First-principles data

trimethylaluminum (TMA) adsorbed on clean Ru(0001), molecular adsorbate, areal density 0.99 nm⁻²; vdW-DF2 (remark: at best metastable, as a reacted form is lower in r2SCAN+rVV10); minimum Al-Ru distance between adsorbate Al and surface Ru 2.62 Å